We ran HSE06 (relaxed in HSE06) on one Cl atom replacing one O atom in amorphous Ga-Zn oxide (Ga:Zn atomic ratio 1:2) (first shell of the O site before the defect is introduced: Ga at 1.85 Å, Zn at 2.01, 2.01 and 2.10 Å) (remark: a learned potential made the glass; not checked against measurements; one site in one model; one of its charges may have a lower form; may include the glass's own relaxation; the ion has left its site, so it's more like an interstitial near a neutral vacancy; includes a lasting rearrangement of the glass) and found that its transition level below conduction band (+1/-1) is -0.05 eV.

We ran r²SCAN+rVV10 on Ga_B next to an adsorbed H atom in freestanding single-layer h-BN (remark: the conduction band edge is a weakly bound state; such values missed their lab check) and found that its transition level below conduction band (+1/0) is 4.74 eV and its transition level below conduction band (0/-1) is 3.15 eV.